First-principles data

According to DFT (LDA), Li$_2$SbSe$_2$Te$_2$Y (space group P2/m) (remark: doubtful: the cell and its end members may not have kept one structure) has a mixing enthalpy with respect to P2/m Li$_2$YSbTe$_4$ and P2/m Li$_2$YSbSe$_4$ of 46.39 meV/atom.